DFT results

## ordered Sr2Zn0.5Cd0.5PAs in Pm
MACE-MPA-0 (machine-learned potential) results
bulk modulus: 34 GPa

## Hf2ZrGeO8 in I-4
DFT-PBEsol results
volume: 11 Å³/atom

## Mo2 Si3 Ti1 in Amm2
DFT-PBEsol results
remark: without LO-TO splitting
highest zone-center phonon: 396 cm-1

## TaGeAs in P3212
hybrid DFT (HSE06) results
volume: 16 Å³/atom

## C1 Co1 Cu1 La2 in P4/mmm
r2SCAN+rVV10 results
density of states within about 0.2 eV of the Fermi level: 0.474 states/eV per atom

## TaNbPt3 in Cmcm
hybrid DFT (HSE06) results
remark: doubtful
density of states within about 0.2 eV of the Fermi level: 0.456 states/eV per atom

## Al6P5As in P3m1, at 1.5 GPa
DFT (r2SCAN) results
change in volume: -1.627 %

## In4NP2As in Cm
MACE-MPA-0 (machine-learned potential) results
formation energy: -0.1 eV/atom